{"formula": "Cu2HgSiSe2Te2", "sg": "C2", "xc": "HSE06", "calculated band gap [eV]": 0.9}
{"formula": "RuCuBi2O6", "sg": "R3", "xc": "r²SCAN", "remark": "not the ground state; doubtful: this method may have relaxed the cell to another structure than the given one; without LO-TO splitting", "highest zone-center phonon frequency [cm-1]": 585}
{"formula": "Al4PAs2Sb", "sg": "P-42m", "xc": "GGA-PBEsol", "bulk modulus [GPa]": 70}
{"formula": "Pd2AgGa", "sg": "P4/mmm", "xc": "AM05", "calculated band gap [eV]": 0.0}
{"formula": "Ca3As2P", "sg": "P-62m", "xc": "r2SCAN+rVV10", "remark": "doubtful: the gap is so narrow that the bands may be crossed or inverted", "calculated band gap [eV]": 0.1}
{"formula": "CsTlCu2Cl4", "sg": "I222", "xc": "GGA-PBEsol", "formation energy [eV/atom]": -1.0}
{"formula": "Pd5Hg", "sg": "Cmmm", "xc": "LDA", "density of states within about 0.2 eV of the Fermi level [states/eV per atom]": 1.193}
{"formula": "PdIn", "sg": "R-3m", "xc": "vdW-DF3-opt2", "volume [Å³/atom]": 18}
{"formula": "Cd5MgSe3Te3", "sg": "P3m1", "xc": "PET-MAD-S 1.6+D3(BJ) (machine-learned potential)", "elastic constant C44 [GPa]": 5.60, "Poisson's ratio (Hill average)": 0.400, "longitudinal speed of sound in a polycrystal [km/s]": 3.205, "transverse speed of sound in a polycrystal [km/s]": 1.309, "elastic Debye temperature [K]": 140.3}
{"formula": "Li2Tl2STe3", "sg": "C2", "case": "-1% biaxial strain in the (001) plane", "xc": "HSE06", "calculated smallest direct gap [eV]": 1.352, "energy relative to the unstrained cell [meV/atom]": 0.875, "mean in-plane stress, positive in tension [GPa]": -0.447}
{"formula": "Hf2ZrS4Se2", "sg": "P3m1", "xc": "HSE06+D3(BJ)", "calculated band gap [eV]": 1.2}
{"formula": "CaMgSe2", "sg": "C2/m", "xc": "r²SCAN", "static dielectric constant": 9}